Calculations on trichloro(cyclopentadienyl)hafnium adsorbed on a full inhibitor layer of acetylacetone (enol) (bound by Hacac + NH2* → C5H7O2* + NH3; 3.4 per nm²), less one molecule per cell, on amorphous Si3N4 with surface densities of 4.3 NH2 and 4.3 NH per nm² (1.16 nm² of surface per supercell) with transition-state theory on ωB97M-V//r2SCAN+rVV10 (remark: not checked against measurements; one patch of a glass that a learned potential made; the slab has a lower form; with estimated vibrations) yield an Arrhenius activation energy of molecular desorption at 250 °C of 1.04 eV, a log10 of the first-order rate constant for molecular desorption in s⁻¹ at 150 °C of 8.3, a log10 of the first-order rate constant for molecular desorption in s⁻¹ at 250 °C of 10.7 and a log10 of the first-order rate constant for molecular desorption in s⁻¹ at 350 °C of 12.3. Calculations on MoO2Cl2 adsorbed on a full inhibitor layer of iodoethane (bound by EtI + H* → C2H5* + HI; 4.5 per nm²), less one molecule per cell, on a-Al2O3 slab with 7.2 surface OH per nm² (1.11 nm² of surface per supercell) with transition-state theory on ωB97M-V//r2SCAN+rVV10 (remark: not checked against measurements; one patch of a glass that a learned potential made; the slab has a lower form; with estimated vibrations) yield an Arrhenius activation energy of molecular desorption at 400 °C of 1.21 eV, a log10 of the first-order rate constant for molecular desorption in s⁻¹ at 250 °C of 6.2, a log10 of the first-order rate constant for molecular desorption in s⁻¹ at 400 °C of 8.8 and a log10 of the first-order rate constant for molecular desorption in s⁻¹ at 550 °C of 10.4. Calculations on butanal adsorbed on model SiOCH: methylated a-SiO2, 2.8 Si-CH3 nm⁻², 1.4 OH nm⁻² (1.45 nm² of surface per supercell) with transition-state theory on ωB97M-V//r2SCAN+rVV10 (remark: not checked against measurements; one patch of a glass that a learned potential made; the slab may have a lower form) yield an Arrhenius activation energy of molecular desorption at 250 °C of 0.76 eV, a log10 of the first-order rate constant for molecular desorption in s⁻¹ at 150 °C of 8.3, a log10 of the first-order rate constant for molecular desorption in s⁻¹ at 250 °C of 10.1, a log10 of the first-order rate constant for molecular desorption in s⁻¹ at 350 °C of 11.2 and a log10 of the first-order rate constant for molecular desorption in s⁻¹ at 450 °C of 12.1. With transition-state theory on optB88-vdW//r2SCAN+rVV10, we obtain for tetrakis(dimethylamido)titanium adsorbed on a full inhibitor layer of aniline (bound by aniline → C6H6N* + ½ H2; 1.9 per nm²), less one molecule per cell, on clean (0001) surface of ruthenium (1.57 nm² of surface per supercell) (remark: not checked against measurements; with estimated vibrations) an Arrhenius activation energy of molecular desorption at 250 °C of 2.21 eV, a log10 of the first-order rate constant for molecular desorption in s⁻¹ at 150 °C of -2.6, a log10 of the first-order rate constant for molecular desorption in s⁻¹ at 250 °C of 2.5 and a log10 of the first-order rate constant for molecular desorption in s⁻¹ at 350 °C of 5.9.